PBEsol ΔSCF on r²SCAN+rVV10 geometries run on clean (001)-oriented monoclinic HfO₂ surface, surface Hf atom (bonded to 6 O, and to Cl of the adsorbate; 1.2 Å below the adsorbate-free surface's top heavy atom) beside intact adsorbed TaCl5, adsorbate coverage of 0.95 per nm² (remark: its lab check passed, but had no case like this; the surface is metastable, as it has a lower form; at best metastable, as a reacted form is lower; less sure for a transition metal in a compound) finished: core-level Hf 4f7/2 binding-energy shift (relative to the substrate's own line) = 0.28 eV
RPBE ΔSCF on r²SCAN+rVV10 geometries run on W(110)-(2×1) with 0.5 ML of O in threefold hollow sites, Hf atom (in Cl3Hf; bonded to 3 Cl, and to 2 O of the surface) of reacted HfCl4 (split into Cl3Hf (on O and W) and Cl (on W)), adsorbate coverage of 0.88 per nm² (remark: not checked against measurements; other products may be lower; less sure for a transition metal in a compound) finished: core-level Hf 4f7/2 binding-energy shift (relative to Hf bonded to 4 Cl in gaseous HfCl4, after adding the adsorbate-free surface's work function) = -2.67 eV
HSE06 ΔSCF on r²SCAN+rVV10 geometries run on amorphous Al2O3 with 7.2 OH per nm², Hf atom (bonded to 4 O, and to 2 O of the surface) of intact adsorbed Hf(OtBu)4, coverage 0.45 per nm² (remark: not checked against measurements; one small patch, and a learned potential made the glass; the surface is metastable, as it has a lower form; partly dissociated, with a bond stretched by over 18%; a bond of the surface opens; less sure for a transition metal in a compound) finished: core-level Hf 4f7/2 binding-energy shift (relative to Hf bonded to 4 O in gaseous Hf(OtBu)4) = 0.51 eV
PBEsol ΔSCF on r²SCAN+rVV10 geometries run on bare β-Ga₂O₃ (010) surface, Hf atom (bonded to 4 Cl, and to 2 O of the surface) of intact adsorbed HfCl4, adsorbate coverage of 0.73 per nm² (remark: not checked against measurements; the surface is metastable, as it has a lower form; at best metastable, as a reacted form is lower; a bond of the surface opens; less sure for a transition metal in a compound) finished: core-level Hf 4f7/2 binding-energy shift (relative to Hf bonded to 4 Cl in gaseous HfCl4) = -1.25 eV
PBEsol ΔSCF on r²SCAN+rVV10 geometries run on TiN(111), with a full layer of NH in the places of the next N, Hf atom (bonded to 4 Br, and to 3 N of the surface) of intact adsorbed HfBr4, coverage 1.08 per nm² (remark: not checked against measurements; an idealized termination; less sure for a transition metal in a compound) finished: core-level Hf 4f7/2 binding-energy shift (relative to Hf bonded to 4 Br in gaseous HfBr4, after adding the adsorbate-free surface's work function) = -4.68 eV
HSE06 ΔSCF on r²SCAN+rVV10 geometries run on α-cristobalite SiO2(101) with 4.9 single silanols per nm², Hf atom (in a molecule with no bond to the surface; bonded to 2 Cl and 10 C) of intact adsorbed HfCp2Cl2, coverage 0.61 per nm² (remark: not checked against measurements; less sure for a transition metal in a compound) finished: core-level Hf 4f7/2 binding-energy shift (relative to Hf bonded to 2 Cl and 10 C in gaseous HfCp2Cl2) = 0.07 eV
PBEsol ΔSCF on r²SCAN+rVV10 geometries run on Si(111) with a full monolayer of OH in on-top sites, Hf atom (bonded to 4 Cl, and to 2 O of the surface) of intact adsorbed HfCl4, adsorbate coverage of 0.87 per nm² (remark: not checked against measurements; an idealized termination; less sure, as electrons probably drifted into a level that the hole pulls down; less sure for a transition metal in a compound) finished: core-level Hf 4f7/2 binding-energy shift (relative to Hf bonded to 4 Cl in gaseous HfCl4) = -2.43 eV
HSE06 ΔSCF on r²SCAN+rVV10 geometries run on AlN(10-10) surface with every topmost Al capped by one OH and every topmost N by one H, Hf atom (in C8H25HfN4; bonded to 4 N, and to 2 O of the surface) of reacted Hf(NMe2)4 (split into C6H18HfN3 (on O) and C2H7N (with H from the slab, with no bond to the surface)), adsorbate coverage of 1.08 per nm² (remark: not checked against measurements; the surface is metastable, as it has a lower form; other products may be lower; less sure for a transition metal in a compound) finished: core-level Hf 4f7/2 binding-energy shift (relative to Hf bonded to 4 N in gaseous Hf(NMe2)4) = -0.56 eV